## diffusion of the pair of substitutional Si and a vacancy on Ni sites along the Σ5 (210)[001] symmetric tilt grain boundary in CsCl-type NiAl
r2SCAN results
remark: not checked against measurements; the defect's lowest form includes an antisite, and might come apart
segregation energy from the same defect in bulk NiAl (negative if bound): -1.44 eV